compound	system	theory	remark	result
bare Ru(0001) surface	reaction Ru(EtCp)2 → C14H17Ru* + H* (by C-H scission; Ru(EtCp)2 = bis(ethylcyclopentadienyl)ruthenium) at a full inhibitor layer of HCOOH (bound by HCOOH → CHO2* + ½ H2; 7.6 per nm²), less one molecule per cell,, A = 1.57 nm² per cell	r2SCAN+rVV10	not checked against measurements; an unconfirmed saddle	apparent barrier (transition state vs. separated reactants) 0.64 eV; E_a from the adsorbed state 1.54 eV; transition-state destabilization by the inhibitor (positive if raised), inhibited minus uninhibited surface at their respective best sites 2.93 eV
amorphous Al2O3 surface with an OH density of 7.2 nm⁻²	reaction [C6H13S]* + Mo(CO)6 → [C6H13S]Mo(CO)5* + CO at a full inhibitor layer of hexanethiol (bound by HexSH + OH* → C6H13S* + H2O; 4.5 per nm²), less one molecule per cell,, A = 1.11 nm² per cell	ωB97M-V//r2SCAN+rVV10	not checked against measurements; one patch of a glass that a learned potential made; the slab has a lower form	apparent barrier (transition state vs. separated reactants) 1.64 eV; E_a from the adsorbed state 2.23 eV; final-state energy with products adsorbed, relative to reactants at infinite separation 0.60 eV; ΔE_r for non-interacting reactants going to non-interacting products 0.61 eV